{"compound": "Pb₂Se₆TiZr", "space_group": "Cm", "method": "DFT (PBEsol)", "volume per atom [Å^3/atom]": 27.4}